DFT results

Task: estimate the r2SCAN molecular dynamics result for the recoil ejection of Cl from the surface of initially bare Ge(100), with buckled dimers (p(2×2)), then modified (added Cl: 6.3 per nm²) (kick along the outward normal to the Cl atom, which has 1 Cl-Ge bond to the surface and is outermost, 1.28 nm² cell at 0 K, one trajectory after a recoil of 4.026 eV).
Answer: force pulling the Cl atom back toward the surface at 13.21 fs 2.43 eV/Å, force pulling the Cl atom back toward the surface at 25.29 fs 2.05 eV/Å, force pulling the Cl atom back toward the surface at 43.78 fs 1.47 eV/Å, force pulling the Cl atom back toward the surface at 68.38 fs 0.65 eV/Å and force pulling the Cl atom back toward the surface at 99.64 fs 0.28 eV/Å

Q: What does harmonic transition-state theory on optB88-vdW//rev-vdW-DF2 give for the ligand-loss step (cyclo[C(CH2)CHCHCHCH])Ir(COD)(ad) → cyclo[C(CH2)CHCHCHCH](ad) + Ir(COD)(ad) on the (211) facet of Ir (cod: 1,5-cyclooctadiene) (remark: the same calculation in rev-vdW-DF2 missed its lab check on barriers; an adsorbate's ring lies on the surface, and has nearly left its metal)?
A: The log10 of the forward rate constant in s⁻¹ at 200 °C is 9.7, the log10 of the forward rate constant in s⁻¹ at 300 °C is 10.3 and the log10 of the forward rate constant in s⁻¹ at 400 °C is 10.8.

Task: estimate the r2SCAN on r2SCAN+rVV10 geometries result for a C atom (bonded to 2 O, and to O of the surface) of intact adsorbed CO2 on aminated monoclinic HfO2(001) slab with 3.8 NH2 and 3.8 OH per nm², both in bridge sites (coverage = 0.95/nm2) (remark: the surface is metastable, as it has a lower form; at best metastable, as a reacted form is lower; less sure, as electrons probably drifted into a level that the hole pulls down).
Answer: q_Bader(C) with the core hole (hole charge included) 0.95 e and Bader electron gain ΔN of the adsorbate in response to core ionization (overestimates the transferred charge) 0.67

Task: estimate the DD-PBE0 on HSE06 geometries result for a defect pair of a N-on-O antisite and an O-on-N antisite in disilicon dinitride oxide (Si2N2O) (space group Cmc21) (charge -1, spin 1/2, about C1 symmetry, nucleus: O with 2 Si at 1.62 to 1.67 Å, part of the defect, 2.87 Å from the atom with the most spin) (remark: this charge is never the stable one).
Answer: Fermi contact hyperfine coupling a_iso of ¹⁷O 0.30 MHz, ¹⁷O anisotropic hfi parameter (A∥ − a)/2 -0.16 MHz, ¹⁷O quadrupole coupling constant -5.05 MHz and site spin magnetisation (Voronoi-cell integration) 0.000 electrons

Task: estimate the DD-PBE0 on HSE06 geometries result for a defect pair of a Mg atom occupying a Si lattice site and a Si-on-N antisite in β-trisilicon tetranitride (space group P63/m) (charge -2, spin 1/2, on the N site with 3 Si at a mean 1.74 Å, about Cs symmetry, nucleus: Si with 4 N at 1.75 to 1.76 Å, 2.83 Å from the atom with the most spin).
Answer: site spin magnetisation (Voronoi-cell integration) 0.029 electrons

Q: What does r²SCAN give for an isolated 1.18 nm thick (001) slab of ditungsten nitride (W2N) (space group I41/amd) (18-layer slab, both surfaces W-terminated and cut 0.14 Å above the underlying N layer, T = 300 K, transport along the higher-conductance in-plane <100> direction, atomic-sphere projection)?
A: The layer-resolved ballistic conductance fraction (layer 7 from the top, W plane) is 8.8 %, the layer-resolved ballistic conductance fraction (layer 8 from the top, N plane) is 1.1 %, the layer-resolved ballistic conductance fraction (layer 9 from the top, W plane) is 7.0 %, the layer-resolved ballistic conductance fraction (layer 10 from the top, W plane) is 7.0 %, the layer-resolved ballistic conductance fraction (layer 11 from the top, N plane) is 1.1 % and the layer-resolved ballistic conductance fraction (layer 12 from the top, W plane) is 8.8 %.

Task: estimate the HSE06 on r2SCAN geometries result for an O atom (bonded to 3 Ga; 3.50 Å from the defect) at an O vacancy (charge 0; the missing O was bonded to 2 Ga and 2 Zn; nearest metals Zn at 2.1 Å, Ga at 2.2 Å, Ga at 2.2 Å, Zn at 2.3 Å and Ga at 3.5 Å) in amorphous Ga-Zn oxide (Ga:Zn = 2:1) (remark: such values missed their lab check; a learned potential made the glass).
Answer: ¹⁷O quadrupolar coupling constant C_Q 6.60 MHz

Task: estimate the r²SCAN result for a defect pair of a Ge atom occupying an Y lattice site and a Ge atom occupying an Y lattice site in cubic yttrium(III) oxide (space group Ia-3) (most stable configuration of each charge state) (remark: not checked against measurements).
Answer: relaxation volume at charge -2, Fermi level at the top of the valence band 9.0 Å^3, Ω_rel for q = -2 with E_F at the conduction-band minimum 0.3 Å^3, min. slope of formation energy vs. (001) biaxial tensile strain across orientational variants of the defect, q = -2, E_F = VBM -93 meV/%, max. slope of formation energy vs. (001) biaxial tensile strain across orientational variants of the defect, q = -2, E_F = VBM -75 meV/%, dE_f/dε for uniaxial stress ∥ [110] (ε > 0 in tension, q = -2, E_F = E_VBM, min. over orientations) -86 meV/% and formation energy change per unit tensile strain under [110] uniaxial stress, highest value over orientations, q = -2, E_F at the valence band maximum 25 meV/%

Q: What does HSE06 give for Li on Al's site next to Sc on Al's site in wurtzite AlN (space group P63mc) (charge +1, spin 3/2, about Cs symmetry, nucleus: Al with 4 N at 1.85 to 1.91 Å, 1.91 Å from the atom with the most spin, mean of 2 alike) (remark: the isotropic part lacks core polarization)?
A: The isotropic hyperfine parameter a for ²⁷Al is -8.80 MHz and the ²⁷Al dipolar hyperfine coupling b (A_∥ = a_iso + 2b) is 0.44 MHz.

Q: What does LAK on r2SCAN geometries give for Al-doped CdTe (F-43m, 4.5×10²⁰ cm⁻³, 3.12% of Cd sites substituted) (regular array of uncharged dopant atoms, r2SCAN+rVV10-optimized cell of the undoped host, spin-orbit effects omitted) (remark: the same calculation in HSE06 missed its lab check)?
A: The theoretical electron-induced band gap change in the pristine host (jellium model, equal carrier density) is -0.004 eV.

Task: estimate the r2SCAN+rVV10 result for single Ga atom on freestanding monolayer 1H-WSe2 with one W and three adjacent Se atoms removed from the upper face (relaxed adsorption geometry, approach from above) (remark: this method missed its lab check).
Answer: z − z_mid, with z_mid the mid-plane of the sheet 2.50 Å

Task: estimate the r2SCAN+rVV10 result for Pr-doped monoclinic Hf0.5Zr0.5O2 (P21/c) with Pr on 18.8% of cation sites and charge-compensating vacancies on 4.69% of O sites (zero external stress, random alloy modelled by one Hf13Zr13Pr6O61 SQS) (remark: not checked against measurements; the polar phase is strongly distorted; the monoclinic phase is strongly distorted).
Answer: energy difference from the polar Pca2_1 phase, E − E(Pca2_1) 43.1 meV per formula unit

Q: What does LDA give for a (110) superlattice of perovskite SrTiO3 and CaTiO3 (3 and 1 cation planes in turn, stress-free, space group Pnc2, pseudocubic axes a ≤ b, single domain at 0 K and fixed strain) (remark: the same calculation in r2SCAN+rVV10 missed its lab check; the cell is polar, so this may be a frozen ferroelectric's response; omits the quantum motion that keeps real SrTiO3 non-polar)?
A: The smallest principal value of the zero-frequency dielectric tensor is 105, the second-largest principal static dielectric constant is 227 and the largest principal zero-frequency dielectric constant is 272.

Task: estimate the optB88-vdW//rev-vdW-DF2 result for the reaction Rh(C2H4)2(acac)* → Rh(C2H4)2* + acac* on Rh(111) precovered with 5.1 C2H5 per nm² (1.57 nm² cell, acac: acetylacetonate) (remark: the same calculation in rev-vdW-DF2 missed its lab check on clean surfaces' barriers; DFT didn't follow the whole path; it binds differently on the clean surface).
Answer: ΔE_a,app (covered − clean), with gas-phase reference states 3.90 eV

Task: estimate the r²SCAN result for a N interstitial in rhombohedral lanthanum aluminum oxide (space group R-3c) (remark: the spin is unsure; a lower state may be missing; the guest may have taken a host atom's site).
Answer: no. of unpaired electrons for defect charge -3 0.0

Task: estimate the harmonic transition-state theory on optB88-vdW//rev-vdW-DF2 result for the reaction TiCpCl3* → TiCpCl2* + Cl* on Si-terminated C54-TiSi2(111) precovered with 8.8 Cl per nm² (1.36 nm² of surface per periodic cell) (remark: the same calculation in rev-vdW-DF2 missed its lab check on clean surfaces' barriers; the surface itself rearranges; the layer rearranges into a lower form than its reference; the layer has a lower arrangement that the search missed; counts from the reactant's rearranged layer; the top may be too high, as its layer is in a higher form than the reactant's; the search may have missed a lower arrangement of the layer; may include a further rebuilding of the surface; no saddle, and the path may rise further; may be too fast, as any rise to the separated fragments isn't counted).
Answer: log10 of the forward rate constant in s⁻¹ at 200 °C -11.0, log10 of the forward rate constant in s⁻¹ at 300 °C -7.1 and log10 of the forward rate constant in s⁻¹ at 400 °C -4.3